First-principles data

crystal  case  method  remark  result
Ru(0001) with a quarter monolayer of atomic oxygen adsorbed at hcp hollows in a (2×2) arrangement  Nb atom (bonded to 5 Cl, and to O of the surface) of intact adsorbed NbCl5, adsorption density 0.99 nm⁻²  PBEsol ΔSCF on r²SCAN+rVV10 geometries  its lab check passed, but had no case like this; its calibration, in a metal, may not carry over; less sure for a transition metal in a compound  Nb 3d5/2 core-level binding energy (CLBE, Fermi-level reference, aligned to one measured peak) 204.72 eV
hydroxylated α-Al2O3(0001), with 15.3 bridging OH per nm²  Nb atom (bonded to 5 O, and to O of the surface) of intact adsorbed Nb(OEt)5, coverage 0.73 per nm²  PBEsol ΔSCF on r²SCAN+rVV10 geometries  its lab check passed, but had no case like this; its calibration, in a metal, may not carry over; less sure, as electrons probably drifted into a level that the hole pulls down; less sure for a transition metal in a compound  Nb 3d5/2 binding energy (referenced to the vacuum level of the adsorbate-free surface, calibrated to one measured line) 210.89 eV